First-principles data

VBiCs4Cl12 (space group R-3m); DFT-PBE; formation energy -1.52 eV/atom
AlCuCoIr (space group F-43m); MACE-MPA-0 (machine-learned potential); formation energy -0.27 eV/atom
Cu5In3O4 (space group C2/m); DFT-PBEsol; formation energy -0.38 eV/atom
SnSi5C6 (space group P3m1); MACE-MPA-0 (machine-learned potential); formation energy -0.03 eV/atom
Gd3Pd2Ni11B2 (space group Cmmm); PBE+U; formation energy -0.42 eV/atom
W4N3 (space group I4/mmm); DFT-PBE (remark: doubtful: it includes the strain energy of another functional's geometry); formation energy -0.05 eV/atom
In2LiNaSe4 (space group C2221); DFT-PBEsol; formation energy -0.77 eV/atom
Ga3InTe4 (space group P3m1); PET-OMat-S+D3(BJ) (machine-learned potential); formation energy -0.29 eV/atom
Fe7Pt4Ni3 (space group Pm); TPSS (remark: doubtful: it includes the strain energy of another functional's geometry); formation energy -0.15 eV/atom
Cs2AgInCl6 (caesium silver indium chloride) (space group P4/mmm); SevenNet-0 (machine-learned potential); formation energy -1.44 eV/atom
Cd4Sb2O (space group I4/mmm); DFT-PBEsol; formation energy -0.16 eV/atom
V7Li6O14 (space group P-1); PBE+U; formation energy -2.48 eV/atom
Pt3NbS6Se2 (space group P2/m); PBE+D3(BJ); formation energy -0.53 eV/atom
Cd5S2Se2Te (space group I-4m2); WC (remark: doubtful: it includes the strain energy of another functional's geometry); formation energy -0.53 eV/atom
LiCu2Al2 (space group P4/nmm); SevenNet-l3i5 (machine-learned potential); formation energy -0.09 eV/atom
IrNiGe (space group P4/nmm); DFT-PBEsol; formation energy -0.19 eV/atom